Task: estimate the PBE0-D3(BJ)//ωB97X-D3(BJ) result for IrCl(CO)$_3$ + Al(N(CH$_3$)$_2$)3 → Ir(N(CH$_3$)$_2$)(CO)$_3$ + Al(N(CH$_3$)$_2$)2Cl (ligand exchange, gas phase) (remark: not checked against measurements).
Answer: ΔH of reaction at 298 K 5.0 kJ mol⁻¹

Q: What does DFT (r2SCAN) give for a Ga atom (bonded to 5 O; 3.04 Å from the defect) at an O vacancy (charge +2; the missing O was bonded to 3 Ga; nearest metals Ga at 2.4 Å, Ga at 2.7 Å, Ga at 2.8 Å, Ga at 3.0 Å and Ga at 3.0 Å) in amorphous Ga$_2$O$_3$ (remark: not checked against measurements; a learned potential made the glass; without the cell's charged background, about 0.2 eV higher per unit of positive charge; with the core hole its sign may differ)?
A: The Ga 1s binding energy shift without final-state effects, relative to the Ga average in the defect-free film is 0.16 eV and the initial-state contribution to the Ga 1s binding energy shift, referenced to the same atom with no defect present is 0.20 eV.

Task: estimate the DD-PBE0 on HSE06 geometries result for $\mathrm{Al_{Si}}$–$\mathrm{Sn_{Si}}$ in alpha-quartz silicon(IV) oxide (P3$_2$21) (charge +1, spin 1, about C1 symmetry, nucleus: O with 1 Si at 1.68 Å and 1 Al at 1.79 Å, 2.76 Å from the atom with the most spin) (remark: HSE06, which gave the structure, may spread the hole too far).
Answer: isotropic hyperfine interaction with the oxygen-17 nucleus -30.2 MHz, anisotropic ¹⁷O hyperfine coupling constant b (A∥ = a + 2b) -65.4 MHz, ¹⁷O quadrupole coupling constant -14.5 MHz and net unpaired spin inside the atomic Voronoi polyhedron 0.866 electrons

Task: estimate the TASK on r²SCAN geometries result for GaP (F-43m) at 6.25% Be occupancy of the Ga site (1.5×10²¹ Be atoms per cm³) (neutral dopants on a regular lattice, r2SCAN cell of the dopant-free crystal, SOC off) (remark: not checked against measurements).
Answer: rigid-band Fermi energy measured downward from the valence band edge of the dopant-free host at matched hole density 0.356 eV and density of states at the Fermi energy for a rigid-band model of the pristine host with equal hole density 6.9e+21 per eV per cm³

Task: estimate the r²SCAN with semicore states result for a Ga atom (bonded to 4 O at 1.83 to 1.95 Å) in amorphous phase of In-Ga-Zn-O with 2:3:1 cation stoichiometry (pristine, quenched model 6) (remark: such values missed their lab check; a learned potential made the glass).
Answer: ⁷¹Ga C_Q 22.7 MHz

Q: What does LAK on r²SCAN geometries give for an O atom (bonded to 3 In; 3.52 Å from the defect) at interstitial H (charge -1; as a hydroxyl; nearest metals Zn at 2.5 Å, In at 2.6 Å, In at 2.8 Å, Zn at 2.8 Å and In at 3.5 Å) in a-InZnO (In:Zn = 1:1) (remark: such values missed their lab check; a learned potential made the glass; it may ionize in a larger cell; metals trap two of the electrons, and in HSE06 such forms are almost never as stable as charge +1; includes a lasting rearrangement of the glass)?
A: The ¹⁷O quadrupole coupling constant (C_Q) is 5.31 MHz.

Q: What does DFT (PBEsol) give for atomic site-swapping disorder in CoAl (cobalt monoaluminide) (Pm-3m) (degree of long-range order 0.91 on a scale from 0 (random) to 1 (ordered), ferromagnetic initial guess) (remark: from only two cells; a cell was relaxed with other moments than it ended with)?
A: The theoretical density is 6.27 g/cm³ and the volume change relative to the perfect crystal with the same number of lattice sites (uncertainty at least 0.5 percentage points) is 1.4 %.

Task: estimate the optB86b-vdW on r²SCAN geometries result for the $\mathrm{Ca_{Ta}}$ defect in Ta (elemental tantalum) (Im-3m) (remark: not checked against measurements; may not be converged with the cell's size).
Answer: heat of solution of Ca from bulk calcium 3.00 eV